First-principles data

amorphous SiO$_{2}$ with an areal OH density of 4.1 groups/nm², reaction O-H* + O-Ru(C5H5)* → (O)2Ru* + CpH (later ligand exchange; following O-H* + RuCp2 → O-Ru(C5H5)* + CpH; the grafted Ru is bonded to one O and one OH of the surface), surface supercell of 1.45 nm² / r²SCAN+rVV10 (remark: not checked against measurements; may be largely strain; one patch of a glass that a learned potential made) / reaction energy with products at infinite separation 3.63 eV / surface reaction energy excluding product desorption 0.74 eV / energy of desorption of the gaseous product 2.89 eV
amorphous phase of In-Ga-Zn-O with 1:3:2 cation stoichiometry, O atom (bonded to 1 In, 1 Ga and 1 Zn; to 1 In, 2 Ga and 1 Zn without the defect; 3.15 Å from the defect) at an O vacancy holding one H (charge -1; as H on metal; the missing O was bonded to 1 In, 1 Ga and 1 Zn; nearest metals Zn at 1.5 Å, Ga at 1.6 Å, In at 2.4 Å, Ga at 3.1 Å and Zn at 3.3 Å) / r2SCAN meta-GGA (remark: not checked against measurements; a learned potential made the glass; the structure isn't a minimum in HSE06; metals trap two of the electrons, and in HSE06 such forms are almost never as stable as charge +1; without the cell's charged background, about 0.2 eV higher per unit of positive charge; with the core hole its sign may differ) / initial-state O 1s core-level shift (CLS) from the mean O binding energy in the defect-free film 0.18 eV / ΔE$_{B}$(O 1s, initial state) with respect to the same site in the defect-free cell 0.09 eV
Ru(10$\bar{1}$1)-mediated conversion of the SiOC(CH$_{3}$)(CHC(CH$_{3}$)(O)) adsorbate to acetylacetonate and Si adspecies, acac: acetylacetonate / harmonic transition-state theory on optB88-vdW//rev-vdW-DF2 (remark: the same calculation in rev-vdW-DF2 missed its lab check on barriers) / log10(k$_{1}$/s⁻¹), forward step, T = 200 °C 3.2 / log10(k$_{1}$/s⁻¹), forward step, T = 300 °C 5.1 / log10(k$_{1}$/s⁻¹), forward step, T = 400 °C 6.4 / log10 of the site-normalized backward rate constant in s⁻¹ at unit coverages, 300 °C 1.7
clean (10$\bar{1}$0) facet of wurtzite-structure ZnO, ligand transfer O* + Hhfac → O-H* + hfac*, which hands hfac to a top Zn atom (originally bonded to 3 O), cell area 1.34 nm² / r²SCAN+rVV10 (remark: not checked against measurements; a higher saddle may lie on the way; a lower path may exist; the saddle covers only a later part of the step; the saddle may be that of another motion) / energy barrier from the start of the reaction path 0.13 eV / transition-state energy relative to the separated reactants -2.23 eV / effective activation energy E$_{a}$,eff (largest uphill climb from any state to a later one) 0.13 eV
Mg/Zr co-substituted wurtzite-type AlN with cation fractions x_Mg = 12.5% and x_Zr = 12.5% and the dopants fully segregated to every second cation plane normal to [0001], fully relaxed Al$_{36}$Mg$_{6}$Zr$_{6}$N$_{48}$ supercell, single-domain / r²SCAN+rVV10 (remark: not checked against measurements) / piezoelectric tensor component e$_{33}$ 1.78 C/m² / piezoelectric tensor component e$_{31}$ -0.61 C/m² / piezoelectric tensor component e$_{15}$ -0.38 C/m² / e$_{31}$,eff of a substrate-clamped thin film -1.34 C/m²
Sr+Mo co-substituted ZrO$_{2}$ with the tetragonal P42/nmc structure (cation-site fractions: 6.25% Sr, 6.25% Mo), fully relaxed Zr$_{28}$Sr$_{2}$Mo$_{2}$O$_{64}$ supercell, one special quasi-random structure / r2SCAN meta-GGA (remark: not checked against measurements) / calculated band gap E$_{g}$ (counting any defect levels) 2.60 eV
bare NiSi (010) substrate (Pnma axes, b < a, c), C atom (in C3H5O; bonded to 3 H and C) of reacted EtCOOH (split into C3H5O (on Ni and Si) and OH (on Si)), adsorbate coverage of 0.89 per nm² / PBEsol ΔSCF on r²SCAN+rVV10 geometries (remark: not checked against measurements; the thin slab distorts; the surface is metastable, as it has a lower form; other products may be lower) / ΔE$_{B}$(C 1s) relative to C bonded to 3 H and C in C2H5COOH(g), after adding the adsorbate-free surface's work function Φ -1.82 eV
pristine AlN (10$\bar{1}$0) facet, surface Al atom (bonded to 3 N, and to Cl of the adsorbate; level with the adsorbate-free surface's top heavy atom; Al-N 1.79 to 1.92 Å, Al-adsorbate Cl 2.51 Å) beside reacted AlCl3 (split into AlCl2 (on Al and N) and Cl (on Al)), adsorbate coverage of 1.08 per nm² / r²SCAN ΔSCF on r²SCAN+rVV10 geometries (remark: its lab check passed, but had no case like this; other products may be lower) / aluminum 2p3/2 core-electron binding energy shift (ΔCEBE) from the same level in the substrate 0.74 eV / initial-state Al 2p3/2 chemical shift referenced to the substrate signal 0.63 eV / relaxation contribution to the Al 2p3/2 chemical shift with respect to the substrate peak 0.11 eV
aqueous-phase scission of the silicon–oxygen bond in Si(OH)$_{2}$F-OSiH$_{3}$ (a molecular model for SiO$_{2}$) by the OH⁻ ion, associative attack at 1 molar etchant, with 2 more water molecules included explicitly / LC-ωPBE-D3(BJ)/SMD//B3LYP-D4 (remark: this method missed its lab check) / ΔG$_{RC}$ relative to isolated reactants (T = 25 °C) -32.6 kJ/mol / Gibbs free energy of the first transition state (Si-O bond formation) relative to the separated reactants at 25 °C 25.7 kJ/mol / Gibbs free energy of the intermediate (adduct) relative to the separated reactants at 25 °C -35.4 kJ/mol / Gibbs energy at 25 °C of the second transition state, where the silicon–oxygen bond breaks, referenced to infinitely separated reactants -2.3 kJ/mol / free energy of the product complex with respect to the isolated reactants at 25 °C -26.5 kJ/mol
bare amorphous HfO2, reaction Hf(acac)3* + Hacac(g) → Hf(acac)4* + H* (on O) at a top Hf atom (originally bonded to 5 O), 1.19 nm² cell / RPBE//r²SCAN+rVV10 (remark: not checked against measurements; a state may be metastable; crowded by its periodic images; one patch of a glass that a learned potential made) / energy of reaction for ligand uptake 0.44 eV
Hf$_{0.5}$Zr$_{0.5}$O$_{2}$ in the tetragonal P42/nmc structure with Mg replacing 3.12% of the cations, charge-balanced by vacancies on 1.56% of the O sites, fully relaxed Zr$_{16}$Hf$_{15}$MgO$_{63}$ supercell, one special quasi-random structure / DFT (PBEsol) (remark: not checked against measurements) / minimum pseudocubic lattice parameter 5.058 Å / intermediate pseudocubic lattice constant 5.058 Å / longest pseudocubic lattice parameter 5.159 Å
gaseous SbEt3, name: triethylantimony / binary-encounter-Bethe (BEB) theory on Hartree-Fock orbitals with an ωB97M-V threshold (remark: not checked against measurements) / maximum total electron-impact ionization cross section 21.5 Å² / electron energy at the peak of the ionisation cross section 68 eV
gaseous SiMe3Cl⁺, doublet, cation of: chlorotrimethylsilane / ωB97X-D3(BJ) / Hirshfeld partial charge on silicon 0.50 e / lowest sum of Hirshfeld atomic charges over one CH3 ligand 0.08 e / highest Hirshfeld charge on any one methyl ligand 0.33 e / Hirshfeld partial charge on chlorine 0.01 e / Hirshfeld N$_{α}$ − N$_{β}$ for the Si atom 0.15 / minimum Hirshfeld spin population of an individual coordinated methyl group 0.05
gaseous VO2Br, name: bromodioxovanadium / ωB97M-V without VV10//ωB97X-D3(BJ) / permanent dipole moment (PDM) 2.17 D
splitting of chemisorbed SiH$_{2}$Cl into adsorbed SiH$_{2}$ and a chlorine adatom on Si-terminated CoSi$_{2}$(111) / harmonic transition-state theory on RPBE//rev-vdW-DF2 / log10(k$_{1}$/s⁻¹), forward step, T = 200 °C 9.1 / log10(k$_{1}$/s⁻¹), forward step, T = 300 °C 9.6 / log10(k$_{1}$/s⁻¹), forward step, T = 400 °C 10.0 / log10 of the site-normalized backward rate constant in s⁻¹ at unit coverages, 300 °C 10.7
a-Ta$_{2}$O$_{5}$ slab with 4.7 surface OH per nm², reaction O-H* + Ru(acac)3 → O-Ru(acac)2* + Hacac (Ru(acac)3 = tris(acetylacetonato)ruthenium), 10 Pa gas pressure, 1.27 nm² cell / transition-state theory on r²SCAN+rVV10 (remark: this method missed its lab check on sticking probabilities; crowded by its periodic images; one patch of a glass that a learned potential made; the slab has a lower form) / Arrhenius activation energy for reaction from the adsorbed state (250 °C) 1.71 eV / log10 of the prefactor of the reaction from the adsorbed state in s⁻¹ at 250 °C 13.6 / log10 of the first-order rate constant for reaction of the adsorbed species, in s⁻¹, at 250 °C -2.8 / log10(k$_{rev}$/s⁻¹) at 250 °C 0.3 / log10 of the reaction probability at 250 °C -6.9